Computed values

compound, symmetry, case, functional, remark, result
Al₃NiY₃Zn₂, P6̄2m, -, PBEsol+DMFT, -, largest lasting moment of a d shell in the paramagnet 0.014 μB; largest instantaneous moment of a d shell 0.998 μB; mass enhancement of the quasiparticles 1.021
Pd2Tl3, P-3m1, -0.8% biaxial strain in the (10-10) plane, PBEsol+DMFT, -, largest lasting moment of a d shell in the paramagnet 0.000 μB; largest instantaneous moment of a d shell 0.671 μB; mass enhancement of the quasiparticles 1.011
hexagonal MoTe₂, -, -1% uniaxial strain along [1-100], PBEsol+DMFT, -, largest lasting moment of a d shell in the paramagnet 0.000 μB; largest instantaneous moment of a d shell 1.783 μB
Se₄Tl₃V, I4̄3m, -, PBEsol+DMFT, -, largest lasting moment of a d shell in the paramagnet 0.063 μB; largest instantaneous moment of a d shell 1.770 μB
F₆NiSn, R3̄, -, PBEsol+DMFT, -, largest lasting moment of a d shell in the paramagnet 1.931 μB; largest instantaneous moment of a d shell 1.948 μB
Ni5In, P-62m, on the lattice of Cu5In, PBEsol+DMFT, -, largest lasting moment of a d shell in the paramagnet 0.310 μB; largest instantaneous moment of a d shell 1.031 μB; mass enhancement of the quasiparticles 2.299
HfRh₂Sc₂, P3̄m1, -, PBEsol+DMFT, -, largest lasting moment of a d shell in the paramagnet 0.000 μB; largest instantaneous moment of a d shell 1.196 μB; mass enhancement of the quasiparticles 1.012
Ga₃PdSr₂, P6̄m2, -, PBEsol+DMFT, -, largest lasting moment of a d shell in the paramagnet 0.000 μB; largest instantaneous moment of a d shell 0.609 μB; mass enhancement of the quasiparticles 1.002
AlCo₃GaSr, P6₃/mmc, -, PBEsol+DMFT, -, largest lasting moment of a d shell in the paramagnet 0.636 μB; largest instantaneous moment of a d shell 1.466 μB; mass enhancement of the quasiparticles 2.393
SeV, P6₃/mmc, +2% uniaxial strain along [0001], PBEsol+DMFT, not the ground state, largest lasting moment of a d shell in the paramagnet 2.960 μB; largest instantaneous moment of a d shell 3.107 μB
B₂FeRhSr, I4̄m2, -, PBEsol+DMFT, -, largest lasting moment of a d shell in the paramagnet 0.466 μB; largest instantaneous moment of a d shell 1.748 μB; mass enhancement of the quasiparticles 1.395
CoCr₄MnSe₈, F4̄3m, -, PBEsol+DMFT, not the ground state, largest lasting moment of a d shell in the paramagnet 4.727 μB; largest instantaneous moment of a d shell 4.758 μB